Computed values

- low-density a-InGaZnO4 (ρ = 5.24 g/cm³), In atom (neighbours O at 1.98, 2.05, 2.11 and 2.20 Å; nearest metal Zn at 3.26 Å; 2.74 Å from the defect) at interstitial H (charge 0; as H on metal; nearest metals Zn at 1.8 Å, In at 2.7 Å, In at 3.0 Å, Zn at 3.4 Å and Zn at 3.5 Å): HSE06 on r2SCAN geometries (remark: a learned potential made the glass; this form is never the stable one in HSE06) N_s↑ − N_s↓ in the atom's PAW sphere -0.003 electrons, l = 1 projected spin population in the atom's PAW augmentation sphere -0.003 electrons, d-orbital spin population in the atom's PAW sphere 0.000 electrons
- amorphous oxide with a metal composition of In:Ga:Zn = 1:3:2, Ga atom (neighbours O at 1.86, 1.86 and 1.87 Å; H at 1.60 Å; nearest metal Zn at 2.84 Å; 1.6 Å from the defect) at an O vacancy holding two H (charge +1; as one H on metal and a hydroxyl; the missing O was bonded to 2 Ga and 2 Zn; nearest metals Zn at 1.7 Å, Ga at 1.9 Å, Ga at 2.3 Å, Zn at 2.5 Å and Ga at 3.4 Å): HSE06 on r2SCAN geometries (remark: a learned potential made the glass; it may ionize in a larger cell; this form is never the stable one in HSE06) N_s↑ − N_s↓ in the atom's PAW sphere 0.025 electrons, l = 1 projected spin population in the atom's PAW augmentation sphere 0.026 electrons, d-orbital spin population in the atom's PAW sphere 0.004 electrons
- amorphous In-Ga oxide (In:Ga = 1:1), Ga atom (neighbours O at 1.83, 1.84, 1.87 and 1.90 Å; H at 1.92 Å; nearest metal Ga at 3.06 Å; 1.92 Å from the defect) at interstitial H (charge 0; as H on metal; nearest metals Ga at 1.9 Å, Ga at 2.5 Å, In at 2.7 Å, Ga at 2.7 Å and In at 2.7 Å): HSE06 on r2SCAN geometries (remark: a learned potential made the glass; this form is never the stable one in HSE06) N_s↑ − N_s↓ in the atom's PAW sphere -0.010 electrons, l = 1 projected spin population in the atom's PAW augmentation sphere -0.003 electrons, d-orbital spin population in the atom's PAW sphere 0.018 electrons
- amorphous oxide with a metal composition of In:Ga:Zn = 2:1:1, In atom (neighbours O at 2.08, 2.12, 2.12, 2.18 and 2.26 Å; nearest metal In at 3.17 Å; 6.64 Å from the defect) at an O vacancy holding one H (charge 0; as H on metal; the missing O was bonded to 3 In and 1 Ga; nearest metals In at 1.8 Å, In at 2.4 Å, Ga at 2.5 Å, In at 3.5 Å and In at 3.6 Å): r2SCAN (remark: a learned potential made the glass; this form is never the stable one in HSE06) N_s↑ − N_s↓ in the atom's PAW sphere 0.004 electrons, l = 1 projected spin population in the atom's PAW augmentation sphere 0.002 electrons, d-orbital spin population in the atom's PAW sphere 0.001 electrons
- amorphous oxide with a metal composition of In:Ga:Zn = 3:1:2, In atom (neighbours O at 2.12, 2.16, 2.19, 2.19, 2.32 and 2.37 Å; nearest metal Zn at 2.97 Å; 5.64 Å from the defect) at an O vacancy (charge +1; the missing O was bonded to 1 In, 1 Ga and 2 Zn; nearest metals Ga at 1.9 Å, Zn at 2.0 Å, Zn at 2.4 Å, In at 2.6 Å and In at 3.4 Å): LAK on r2SCAN geometries (remark: a learned potential made the glass; this form is never the stable one in HSE06) N_s↑ − N_s↓ in the atom's PAW sphere 0.002 electrons, l = 1 projected spin population in the atom's PAW augmentation sphere 0.001 electrons, d-orbital spin population in the atom's PAW sphere 0.001 electrons
- amorphous In-Ga-Zn oxide (In:Ga:Zn = 1:4:1), Ga atom (neighbours O at 1.82, 1.83 and 1.91 Å; nearest metal Ga at 3.07 Å; 1.82 Å from the defect) with the most spin in its sphere at an O vacancy (charge +1; the missing O was bonded to 1 Ga and 2 Zn; nearest metals Ga at 1.8 Å, Zn at 2.0 Å, Zn at 2.3 Å, Ga at 3.2 Å and Ga at 3.5 Å): HSE06 on r2SCAN geometries (remark: a learned potential made the glass; this form is never the stable one in HSE06) N_s↑ − N_s↓ in the atom's PAW sphere 0.102 electrons, l = 1 projected spin population in the atom's PAW augmentation sphere 0.104 electrons, d-orbital spin population in the atom's PAW sphere 0.007 electrons
- amorphous oxide with a metal composition of In:Ga:Zn = 1:3:6, In atom (neighbours O at 2.03, 2.13, 2.23 and 2.26 Å; nearest metal Zn at 2.82 Å; 2.15 Å from the defect) with the most spin in its sphere at an O vacancy (charge +1; the missing O was bonded to 1 In, 1 Ga and 1 Zn; nearest metals In at 2.1 Å, Ga at 2.2 Å, Zn at 2.4 Å, Zn at 3.2 Å and Ga at 3.2 Å): LAK on r2SCAN geometries (remark: a learned potential made the glass; it may ionize in a larger cell; this form is never the stable one in HSE06) N_s↑ − N_s↓ in the atom's PAW sphere 0.153 electrons, l = 1 projected spin population in the atom's PAW augmentation sphere 0.092 electrons, d-orbital spin population in the atom's PAW sphere -0.003 electrons
- amorphous oxide with a metal composition of In:Ga:Zn = 5:1:3, In atom (neighbours O at 2.14, 2.14, 2.15 and 2.16 Å; nearest metal In at 3.15 Å; 1.99 Å from the defect) with the most spin in its sphere at an O vacancy (charge +1; the missing O was bonded to 4 In; nearest metals In at 2.0 Å, In at 2.3 Å, In at 2.4 Å, In at 2.6 Å and In at 3.7 Å): LAK on r2SCAN geometries (remark: a learned potential made the glass; it may ionize in a larger cell; this form is never the stable one in HSE06) N_s↑ − N_s↓ in the atom's PAW sphere 0.120 electrons, l = 1 projected spin population in the atom's PAW augmentation sphere 0.100 electrons, d-orbital spin population in the atom's PAW sphere -0.001 electrons
- amorphous oxide with a metal composition of In:Ga:Zn = 4:1:1, Zn atom (neighbours O at 1.86, 1.93, 1.97 and 2.24 Å; nearest metal Zn at 2.99 Å; 4.04 Å from the defect) at interstitial H (charge 0; as H on metal; nearest metals Zn at 1.8 Å, Zn at 2.3 Å, Zn at 2.3 Å, Ga at 2.3 Å and Ga at 2.5 Å): LAK on r2SCAN geometries (remark: a learned potential made the glass; the structure isn't a minimum in HSE06; this form is never the stable one in HSE06) N_s↑ − N_s↓ in the atom's PAW sphere -0.001 electrons, l = 1 projected spin population in the atom's PAW augmentation sphere 0.004 electrons, d-orbital spin population in the atom's PAW sphere 0.010 electrons
- amorphous oxide with a metal composition of In:Ga:Zn = 1:1:2, Zn atom (neighbours O at 1.87, 1.91 and 1.96 Å; nearest metal Ga at 3.02 Å; 2.51 Å from the defect) at an O vacancy holding one H (charge 0; as H on metal; the missing O was bonded to 2 Ga and 1 Zn; nearest metals Ga at 1.9 Å, Zn at 2.5 Å, Ga at 2.7 Å, Zn at 3.1 Å and Zn at 3.2 Å): HSE06 on r2SCAN geometries (remark: a learned potential made the glass; this form is never the stable one in HSE06) N_s↑ − N_s↓ in the atom's PAW sphere 0.005 electrons, l = 1 projected spin population in the atom's PAW augmentation sphere 0.010 electrons, d-orbital spin population in the atom's PAW sphere 0.006 electrons
- amorphous gallium zinc oxide with an atomic Ga:Zn ratio of 1:1, H atom (neighbours Ga at 1.59 Å (which has 4 O), Zn at 1.91 Å (3 O); nearest O at 2.83 and 2.83 Å) at an O vacancy holding one H (charge 0; as H on metal; the missing O was bonded to 2 Ga and 1 Zn; nearest metals Ga at 1.9 Å, Ga at 1.9 Å, Zn at 2.0 Å, Ga at 3.6 Å and Ga at 3.6 Å): HSE06 on r2SCAN geometries (remark: a learned potential made the glass; it may ionize in a larger cell; this form is never the stable one in HSE06) N_s↑ − N_s↓ in the atom's PAW sphere 0.011 electrons
- amorphous oxide with a metal composition of In:Ga:Zn = 3:2:1, In atom (neighbours O at 2.10, 2.17, 2.24, 2.24, 2.25 and 2.40 Å; nearest metal Ga at 3.06 Å; 4.6 Å from the defect) at an O vacancy (charge +1; the missing O was bonded to 3 In and 1 Ga; nearest metals Ga at 1.8 Å, In at 2.3 Å, In at 2.6 Å, In at 2.7 Å and In at 3.7 Å): LAK on r2SCAN geometries (remark: a learned potential made the glass; this form is never the stable one in HSE06) N_s↑ − N_s↓ in the atom's PAW sphere 0.003 electrons, l = 1 projected spin population in the atom's PAW augmentation sphere 0.002 electrons, d-orbital spin population in the atom's PAW sphere 0.000 electrons